DFT results

| Formula | Symmetry | Case | Method | Remark | Result |
|---|---|---|---|---|---|
| WTa3C4 | #221 | - | PET-MAD-S 1.6 (machine-learned potential) | - | modulus of rigidity (Hill average) 153.4 GPa; Young's modulus (Voigt–Reuss–Hill average) 390.1 GPa; c11 651.7 GPa; c12 101.3 GPa; c44 101.5 GPa; Voigt-Reuss-Hill Poisson ratio ν_VRH 0.272 |
| Pd2Te3 | #166 | - | r2SCAN+D3(BJ) | - | density ρ 8.429 g/cm^3; mean nearest-neighbor separation 2.669 angstrom; unit cell dimension a 4.037 angstrom; cell parameter along the c axis 49.88 angstrom; mean bond length between the Pd site and its 6 nearest neighbours 2.682 angstrom |
| NiBa2P2 | #139 | - | DFT-PBEsol | - | mean atomic volume 30 Å3/atom |
| ludlockite Fe4PbAs10O22 | - | (001)-plane biaxial strain: +1% | rVV10 | not the ground state | lowest zone-centre optic mode frequency (negative when imaginary) 36.09 cm-1 |